DFT results

Fe13Cu2Si4 (Cmmm, no. 65); r2SCAN; ρ_calc 7.48 g/cc; E_coh 4.74 eV per atom; total density of states (TDOS) at EF 0.62 per eV per atom
Rb4Sc14Se14S7 (C2/m, no. 12); r2SCAN; bulk modulus B0 47 GPa
C4H2B3N3 (R3m, no. 160); the study of doping limits (r²SCAN+rVV10, against HSE06's band edges); lowest Fermi level attainable by p-type doping, referenced to the VBM -1.43 eV; E_CBM − E_pin for n-type doping 0.27 eV
Tl2InSe3 (Ibam, no. 72); r²SCAN+rVV10; bulk modulus B0 32 GPa
Li7Sr8Mg2MnGa8Al14N31 (P1), neutral Ga vacancy; r2SCAN; vacancy-induced change in total magnetic moment -1 Bohr magnetons
Ba3PO2N2H (Pnma), carriers: holes; HSE06 with spin-orbit coupling where it matters, averaged at 300 K, over all directions; average hole effective mass (HSE06) 2.41 m₀
V6O7 (R-3, no. 148); HSE06; site magnetic moment (max.) 2.03 Bohr magnetons; saturation magnetisation μ_0M_s 0.00 T
Ac2CoO4 (I4/mmm, no. 139); r2SCAN; atomic volume 15.9 A^3/atom
LiBaMgGaSiN4 (P42, no. 77); r²SCAN+rVV10; formation energy per atom -1.06 eV per atom
Y6Nb3C8 (P-31m), (2-1-11) surface; r2SCAN; γ_surf 1.01 J m⁻²
Tm2InSi2 (P4/mbm, no. 127); r2SCAN (remark: 4f levels left out); theoretical Eg 0.00 eV
Er3Zn4Si4 (Immm, no. 71); r2SCAN; ⟨γ⟩_Wulff 1.18 J m⁻²; Wulff shape flatness 1.07; Wulff shape elongation 1.01; degree of sphericity of the equilibrium crystal habit 0.93; 5 nm particle formation energy -0.406 eV per atom
RbTa2SbO8 (P2/c, no. 13); r²SCAN+rVV10; atomic volume 14.0 A^3/atom
TcSn16Ge8Si7 (P-4, no. 81); r2SCAN; net magnetic moment μ 0.00 μB/atom
Mg2Ge3O8 (C2/m, no. 12); HSE06; theoretical Eg 5.37 eV
ZnSi3C2N2(001) slab (P-4m2, no. 115); r2SCAN; ionization potential (IP) 3.38 eV